DFT results

[r2SCAN] Cs3LiGe4 (Pnma): mass density = 4.07 g/cc, E_hull (compound itself excluded from the hull) = -26 meV atom⁻¹, cohesive energy = 2.73 eV atom⁻¹
[r2SCAN] Ta3W (Immm, no. 71): mass density = 17.30 g/cc, E_hull (compound itself excluded from the hull) = -2 meV atom⁻¹, cohesive energy = 8.02 eV atom⁻¹, DOS(EF) = 0.86 per eV per atom
[r²SCAN+rVV10] Ag2TiNbS4 (Pc): mass density = 5.35 g/cc, E_hull (compound itself excluded from the hull) = 15 meV atom⁻¹, cohesive energy = 4.82 eV atom⁻¹, DOS(EF) = 0.14 per eV per atom
[r2SCAN] WRu40Si39 (I4/m, no. 87): mass density = 8.86 g/cc, cohesive energy = 6.14 eV atom⁻¹, DOS(EF) = 0.123 per eV per atom
[LDA] CoNiIn3 (C222): mass density = 9.15 g/cc, E_hull (compound itself excluded from the hull) = 69 meV atom⁻¹, DOS(EF) = 0.92 per eV per atom
[PBEsol] Hf4VC3S2 (P-3m1, no. 164): mass density = 10.75 g/cc, E_hull (compound itself excluded from the hull) = 110 meV atom⁻¹, DOS(EF) = 0.28 per eV per atom
[r2SCAN] BaRuI6 (P-1, no. 2): mass density = 4.32 g/cc, E_hull (compound itself excluded from the hull) = 25 meV atom⁻¹, cohesive energy = 2.82 eV atom⁻¹
[r2SCAN] Zr9CoPd9Pb8Bi (P31m, no. 157): mass density = 10.13 g/cc, E_hull (compound itself excluded from the hull) = 55 meV atom⁻¹, cohesive energy = 4.76 eV atom⁻¹, DOS(EF) = 0.24 per eV per atom
[r2SCAN] Rb2ScInF6 (Fm-3m): mass density = 3.83 g/cc, E_hull (compound itself excluded from the hull) = 84 meV atom⁻¹, cohesive energy = 4.57 eV atom⁻¹
[r²SCAN+rVV10] Mg2CrBi (P-3m1): mass density = 5.60 g/cc, E_hull (compound itself excluded from the hull) = 81 meV atom⁻¹, cohesive energy = 2.59 eV atom⁻¹, DOS(EF) = 0.11 per eV per atom
[r²SCAN+rVV10] Ti3NbAs5 (Cm, no. 8): mass density = 6.36 g/cc, E_hull (compound itself excluded from the hull) = 42 meV atom⁻¹, cohesive energy = 4.98 eV atom⁻¹, DOS(EF) = 0.59 per eV per atom
[r2SCAN] Mn3Be3C (Fd-3m, no. 227): mass density = 5.15 g/cc, E_hull (compound itself excluded from the hull) = 31 meV atom⁻¹, cohesive energy = 4.26 eV atom⁻¹, DOS(EF) = 0.35 per eV per atom
[r²SCAN+rVV10] Cr2RuS5 (Pmn2_1, no. 31): mass density = 4.71 g/cc, cohesive energy = 4.56 eV atom⁻¹, DOS(EF) = 0.032 per eV per atom
[r²SCAN+rVV10] CuCoCr2Te6 (Pmm2, no. 25): mass density = 6.73 g/cc, E_hull (compound itself excluded from the hull) = 27 meV atom⁻¹, cohesive energy = 3.47 eV atom⁻¹, DOS(EF) = 0.35 per eV per atom
[r2SCAN] Ni2Pd3 (I4/mmm, no. 139): mass density = 10.86 g/cc, E_hull (compound itself excluded from the hull) = 27 meV atom⁻¹, cohesive energy = 4.31 eV atom⁻¹, DOS(EF) = 1.07 per eV per atom
[r2SCAN] La2MnIrN4 (P3121): mass density = 8.37 g/cc, E_hull (compound itself excluded from the hull) = 48 meV atom⁻¹, cohesive energy = 5.64 eV atom⁻¹, DOS(EF) = 0.21 per eV per atom
[r2SCAN] K2CrMnH7 (Pca2_1, no. 29): mass density = 2.07 g/cc, E_hull (compound itself excluded from the hull) = 24 meV atom⁻¹, cohesive energy = 2.43 eV atom⁻¹
[r²SCAN+U] Cr5O12 (R-3c, no. 167): mass density = 2.94 g/cc, E_hull (compound itself excluded from the hull) = -5 meV atom⁻¹
[r2SCAN] HfNb2O5 (P-1, no. 2): mass density = 6.56 g/cc, E_hull (compound itself excluded from the hull) = 47 meV atom⁻¹, cohesive energy = 7.18 eV atom⁻¹, DOS(EF) = 0.16 per eV per atom
[r2SCAN] MnAl3Ge (Pmm2, no. 25): mass density = 4.30 g/cc, E_hull (compound itself excluded from the hull) = 30 meV atom⁻¹, cohesive energy = 3.72 eV atom⁻¹, DOS(EF) = 0.33 per eV per atom
[r2SCAN] Cu2Zr2O5 (P-1, no. 2): mass density = 5.74 g/cc, E_hull (compound itself excluded from the hull) = 179 meV atom⁻¹, cohesive energy = 6.20 eV atom⁻¹
[r²SCAN+U] CaVHSiO4 (C2/c, no. 15): mass density = 3.50 g/cc, E_hull (compound itself excluded from the hull) = 3 meV atom⁻¹
[r²SCAN+rVV10] Ni3TiTe5 (Pm): mass density = 7.11 g/cc, E_hull (compound itself excluded from the hull) = 28 meV atom⁻¹, cohesive energy = 3.97 eV atom⁻¹, DOS(EF) = 0.42 per eV per atom
[r2SCAN] ScNb2Se (P4/nmm, no. 129): mass density = 6.41 g/cc, cohesive energy = 5.59 eV atom⁻¹, DOS(EF) = 0.878 per eV per atom